First-principles data

The (01-12) surface of Sc3Ti5N8 [R-3m] was studied in DFT (r2SCAN), where its E_surf equals 1.42 J m⁻². SrGa2Te2Se2 [Cccm] was studied in r2SCAN+rVV10 (remark: no self-trapped carrier was found), where its self-trapping energy E_ST for electrons equals 0.00 eV. Interstitial F in BaZn2O3 [Immm] was studied in r2SCAN, against HSE06's band edges, where its E_C − E_D equals 2.54 eV, its acceptor ionization energy equals 0.77 eV and its ionisation energy of the defect's deepest level with respect to the closer band edge equals 0.77 eV. TmCo2Si2 [I4/mmm] was studied in DFT (r2SCAN), where its mean atomic volume equals 14.1 Å³/atom. CaHgF4 [P4/mmm, #123] was studied in r2SCAN+rVV10, where its mean atomic volume equals 13.7 Å³/atom. Within DFT (r2SCAN), AuGe63 [P-43m] is found to have a net magnetization of 0.00 μB/atom. Within DFT (r2SCAN), the (331) surface of VFeSb [F-43m] is found to have an E_surf of 1.59 J m⁻². Within r2SCAN+rVV10, chalcopyrite silver aluminum sulfide is found to have a crystal density of 3.95 g/cc, a decomposition energy (negative if stable) of -62 meV per atom and an energy of cohesion of 4.16 eV atom⁻¹. Experimentally, it has a density of 3.94 g/cm³ (chalcopyrite). Within DFT (r2SCAN), Nb3C2 [R-3m, #166] is found to have a crystal density of 7.75 g/cc, a decomposition energy (negative if stable) of 16 meV per atom, an energy of cohesion of 7.54 eV atom⁻¹ and a Fermi-level density of states of 0.34 per eV per atom. Sr23MgNi24O72 [P1] (no spin) was studied in r2SCAN+U, where its mean atomic volume equals 12.0 Å³/atom. Within r2SCAN+rVV10, NdCo4Sn6 [I-42m, #121] is found to have a bulk modulus B of 114 GPa. Within DFT (r2SCAN), Hf27C18N9H [P3m1, #156] (ISPIN = 1) is found to have a crystal density of 12.93 g/cc, an energy of cohesion of 7.80 eV atom⁻¹ and a Fermi-level density of states of 0.154 per eV per atom. Within hybrid DFT (HSE06), Mg4TiN4 [P-1, #2] is found to have a calculated E_g of 2.78 eV. Within DFT (r2SCAN), Ag3AsS4 [I-42m] is found to have a minimum swap energy ΔE_swap over pairs of unlike atoms of 2.61 eV. NiPtSn4 [P4/mmm] was studied in DFT (r2SCAN), where its net magnetization equals 0.00 μB/atom. Within DFT (r2SCAN), Sc3Ni2 (10-11) [R-3, #148] (ISPIN = 1) is found to have an E_surf of 1.33 J m⁻². Within r2SCANh, Mg2Ti3O8 [P63mc, #186] is found to have a heat of formation of -3.25 eV atom⁻¹. Within r2SCANh, LiCu7In8S16 [I-4, #82] is found to have a mean atomic volume of 21.3 Å³/atom. RbVMo2O8 [P-3m1, #164] was studied in r2SCAN+U, where its O vacancy formation energy E_vac at the surface equals 4.03 eV. FeIr2 [Immm, #71] was studied in DFT (r2SCAN), where its average formation energy E_f for a vacancy set equals 1.82 eV. Within r2SCANh, ordered Mg1.875Zn0.125GaPN4 [P1, #1] is found to have a calculated E_g of 3.93 eV. Within hybrid DFT (HSE06), Cu2HgGeTe3S [Cm, #8] is found to have a mean atomic volume of 26.5 Å³/atom. Ni40Si16O [C2/m, #12] (ISPIN = 1) was studied in DFT (r2SCAN), where its crystal density equals 7.60 g/cc, its energy of cohesion equals 5.04 eV atom⁻¹ and its Fermi-level density of states equals 0.50 per eV per atom. HfGa (120) [Pbcm, #57] was studied in DFT (r2SCAN), where its E_surf equals 1.89 J m⁻².